Task: estimate the HSE06 ΔSCF on r²SCAN+rVV10 geometries result for a surface Zr atom (bonded to 6 O; 0.9 Å below the adsorbate-free surface's top heavy atom) beside reacted acetylacetone (enol) (split into C5H7O2 (on Zr) and H (on O)) on bare monoclinic ZrO2(001) (coverage 0.93 per nm²) (remark: its lab check passed, but had no case like this; the surface is metastable, as it has a lower form; its calibration, in a metal, may not carry over; other products may be lower; less sure for a transition metal in a compound).
Answer: Zr 3d5/2 BE (vs. E_vac of the adsorbate-free surface, one-point calibration to experiment) 187.22 eV